Simulation summary

With PBEsol, we obtain for a sheet of monoclinic PtSnSSe3 [Pm, No. 6] (2-layer slab) (remark: doubtful) an average electron effective mass of 1.11 m_0.

With non-SCC DFTB+LJ (tight binding), we obtain for a sheet of hexagonal BN [P-6m2, No. 187] (1L) an average electron effective mass of 0.53 m_0.

Calculations on tetragonal ordered Ba0.5Sr0.25Ca0.25TiO3 [I4/mmm, No. 139] with PBEsol yield an average electron effective mass of 0.52 m_0.

Calculations on a sheet of rhombohedral Ga2ZnS4 [R-3m, No. 166] (1L) with revPBE+D3(BJ) yield an average electron effective mass of 0.21 m_0.

With mBJ, we obtain for monoclinic Zr3GeSi2N8 [Pm, No. 6] (remark: doubtful) an average electron effective mass of 1.01 m_0.

With PBE, we obtain for monoclinic SnZnPAs [Cc, No. 9] (remark: doubtful: the gap is so narrow that the bands may be inverted) an average electron effective mass of 0.02 m_0.

Calculations on monoclinic ordered In0.5Ga0.5Se [Pm, No. 6] with PBE+D3(BJ) yield an average electron effective mass of 0.09 m_0.

With rVV10, we obtain for a sheet of rhombohedral GeBi2Te4 [R-3m, No. 166] (2-layer slab) an average electron effective mass of 0.10 m_0.

Calculations on orthorhombic Sc2InYN4 [Pmm2, No. 25] with WC yield an average electron effective mass of 0.26 m_0.

Calculations on rhombohedral B4N3P [R-3m, No. 166] with GLLB-SC yield an average electron effective mass of 0.80 m_0.

With PBEsol, we obtain for rhombohedral GaY2N3 [R3, No. 146] an average electron effective mass of 0.32 m_0.

Calculations on a sheet of W2MoS5Te [Cm] (1 layer) with PBE+D3(BJ) (remark: doubtful) yield an average electron effective mass of 0.48 m_0.

Calculations on triclinic ordered Sn0.75Si0.25SSe [P1, No. 1] with PBEsol yield an average electron effective mass of 0.28 m_0.

Calculations on a sheet of monoclinic ordered In0.5Al0.25Ga0.25Se0.5Te0.5 [Pm, No. 6] (1L) with r2SCAN+D3(BJ) yield an average electron effective mass of 0.22 m_0.

Calculations on monoclinic CaCdMgO3 [C2/m, No. 12] with LDA yield an average electron effective mass of 0.31 m_0.

With r2SCAN, we obtain for Al2TaNbO8 [Cm] an average electron effective mass of 2.79 m_0.

Calculations on Cd3Br4Cl2 [P-1] with LDA yield an average electron effective mass of 0.42 m_0.

Calculations on Sb2Se2Te [R-3m] with PBE+D3 yield an average electron effective mass of 0.10 m_0.

With PBE+SOC, we obtain for a sheet of 2H-WTe2 [P63/mmc] (4 layers) an average electron effective mass of 0.42 m_0.

Calculations on monoclinic ordered PbMg2I5.5Br0.5 [Pm, No. 6] with PBE+D3(BJ) (remark: doubtful) yield an average electron effective mass of 0.70 m_0.

With WC, we obtain for Cs4HFI2 [Cmmm] an average electron effective mass of 0.60 m_0.

With PBE, we obtain for In6Al5GaP10As2 [P1] an average electron effective mass of 0.11 m_0.

With r2SCAN+D3(BJ), we obtain for monoclinic Sb2S3 [C2/m, No. 12] an average electron effective mass of 0.36 m_0.

Calculations on CdSnO3 [C2/m] with revPBE yield an average electron effective mass of 0.19 m_0.